Computed values

SCAN predicts that In$_4$N$_2$PBi (P3m1, #156) (remark: doubtful: it includes the strain energy of another functional's geometry) has a formation energy from the elements of 0.09 eV per atom.

PBEsol predicts that Li$_2$ScTlS$_2$Se$_2$ (P1, #1) has an incompressibility of 34 GPa.

BLYP gives Pd$_2$Au (I4/mmm, #139) a density of electronic states g(E) within roughly 0.2 eV on either side of the Fermi level of 1.512 states/eV per atom and an average band velocity magnitude at E$_F$ of 2.514 10⁵ m/s.

HSE12s predicts that InN (F$\bar{4}$3m, #216) (-1.5% biaxial strain parallel to (110)) has a calculated VBM–CBM gap of 0.72 eV. Measurements on unstrained InN (zincblende, F-43m) find a band gap of 0.61 eV (direct).

HSE12s gives B2 FeSi (+1% biaxial strain parallel to (110)) a calculated VBM–CBM gap of 0.00 eV. Measurements on unstrained FeSi (cubic, P213) find a band gap of 0.06 eV (approximate, below 100 K; gap closes at higher temperature).

HSE06 gives RuSn$_2$ (I4/mcm, #140) a density of electronic states g(E) within roughly 0.4 eV on either side of the Fermi level of 0.460 states/eV per atom.

r2SCAN gives Y$_2$TiNbSi$_2$ (P$\bar{4}$m2, #115) (remark: doubtful: two programs disagree under PBEsol) a density of electronic states g(E) within roughly 0.2 eV on either side of the Fermi level of 0.631 states/eV per atom, an isotropically averaged Drude plasma energy of 2.654 eV, a ħω_p,ab of 3.028 eV, a direction-averaged ρλ of 22.16 10⁻¹⁶ Ω m², a product of resistivity and electron mean free path in the ab plane of 17.03 10⁻¹⁶ Ω m² and a (ρλ)_c of 55.80 10⁻¹⁶ Ω m².

HSE06+D3(BJ) gives ZrSn2S5Se (P3m1) a m$_e$* of 0.51 m_0.

PET-OMat-S (machine-learned potential) predicts that AuIn$_3$As$_2$Te$_2$ (P$\bar{4}$m2, #115) (+4.5% shear deformation between [110] and [001]) (remark: without LO-TO splitting) has a highest Γ-point phonon frequency of 198 1/cm.

PBEsol predicts that RbNa$_2$CuO$_2$ (I4/mmm, #139) (remark: doubtful) has a directionally averaged hole effective mass (harmonic mean) of 2.590 m_0.

HSE06 predicts that CsKLi2Se2 (P4mm) has a calculated VBM–CBM gap of 3.10 eV.

GAM predicts that Nb$_2$VMn$_3$ (P4/mmm, #123) has a mean atomic volume of 13.5 A^3/atom.

PBEsol predicts that CoIr$_3$Sb$_4$Te$_4$ (R3, #146) (+1.2% biaxial strain parallel to (0001)) (remark: without LO-TO splitting) has a highest Γ-point phonon frequency of 230 1/cm.

rMGGAC gives Ga$_3$P$_2$As (P3m1, #156) (constrained to the Al$_3$P$_2$As lattice) a calculated direct gap E$_g$,dir of 2.382 eV.

LDA gives SrRhGa (P4/nmm, #129) a formation energy from the elements of -0.67 eV per atom.

PBEsol gives CaAuO$_2$ (C2/m, #12) an incompressibility of 103 GPa.

HSE06 gives ordered Cd$_{0.5}$Hg$_{0.5}$Se (P$\bar{4}$m2, #115) (at a pressure of 8 GPa) (remark: without LO-TO splitting) a highest Γ-point phonon frequency of 221 1/cm.

r²SCAN-L predicts that Rb$_4$MgP$_2$ (R$\bar{3}$m, #166) has a formation energy from the elements of -0.42 eV per atom.

AM05 predicts that ZnSiAs2 (Pna21) (remark: doubtful: it includes the strain energy of another functional's geometry) has a formation energy from the elements of -0.17 eV per atom. Measurements on ZnSiAs2 (I-42d) find a formation enthalpy of -92.9 kJ/mol.

MACE-MPA-0 (machine-learned potential) predicts that B33 NiTi (Cmcm) (-0.5% biaxial strain in the (001) plane) (remark: without LO-TO splitting) has a highest Γ-point phonon frequency of 214 1/cm.

PBEsol predicts that ordered Pt$_4$NiZn$_{0.5}$Hg$_{0.5}$ (I4/mmm, #139) (remark: without LO-TO splitting) has a highest Γ-point phonon frequency of 248 1/cm.

SevenNet-0+D3(BJ) (machine-learned potential) predicts that ordered Ag$_2$AuTa$_{0.5}$Nb$_{0.5}$S$_4$ (P$\bar{4}$m2, #115) (-3% biaxial strain parallel to (001)) has a total energy per atom referenced to zero strain of 7.056 meV atom⁻¹ and an average in-plane stress (tensile positive) of -1.518 GPa.

r²SCAN+D3(BJ)-ATM predicts that CsK$_4$CuO$_2$Se (P4/mmm, #123) (uniaxially strained by -0.75% along [001]) has a calculated direct gap E$_g$,dir of 1.514 eV.

SevenNet-0 (machine-learned potential) predicts that NaBiSn$_2$O$_6$ (R3, #146) has a mean atomic volume of 13.5 A^3/atom.

HSE06 gives TaV$_5$ (P$\bar{3}$m1, #164) a mean atomic volume of 13.9 A^3/atom.

HSE06 predicts that NaSc₂BiO₆ (No. 146) (at 4 GPa) has a lattice constant a of 5.423 Å, a unit-cell parameter c of 14.50 Å, a ρ of 5.637 g/cm³, an average distance from each atom to its closest neighbor of 2.067 Å, a shortest center-to-vertex distance in the Sc coordination polyhedron of 2.018 Å and a longest center-to-vertex distance in the Sc coordination polyhedron of 2.223 Å.

r2SCAN gives Ca$_3$AlO$_4$F (I4/mcm, #140) (constrained to the Sr$_3$AlO$_4$F lattice) an average distance from each atom to its closest neighbor of 2.114 Å and a mean first-shell distance at the Ca site of 2.670 Å.

PBEsol+DMFT predicts that Cr$_3$Si (Fm$\bar{3}$m, #225) (uniaxially strained by +0.8% along [001]) has a long-time d-shell moment in the paramagnet (maximum over sites) of 0.651 μB, a maximum equal-time d-shell moment of 2.115 μB and a m*/m$_{band}$ of 1.653.

PBEsol predicts that Au4Sc (I4/m) has a density of electronic states g(E) within roughly 0.2 eV on either side of the Fermi level of 0.267 states/eV per atom, an isotropically averaged Drude plasma energy of 4.619 eV, a ħω_p,ab of 4.613 eV, an unscreened plasma frequency along c of 4.631 eV, a direction-averaged ρλ of 16.64 10⁻¹⁶ Ω m² and a product of resistivity and electron mean free path in the ab plane of 16.85 10⁻¹⁶ Ω m².

PBEsol predicts that CsI2 (C2/m) has a mean atomic volume of 52.0 A^3/atom.

PET-OMat-S (machine-learned potential) gives Mn$_3$Co$_4$Sn (I4/mmm, #139) a formation energy from the elements of -0.07 eV per atom.

r2SCAN gives Zn3Se2S (Cmc21) a directionally averaged lattice thermal conductivity κ$_L$ at 300 K of 13.85 W/m-K and a mean κ$_{lat}$ of the monoisotopic crystal at T = 300 K of 14.47 W/m-K.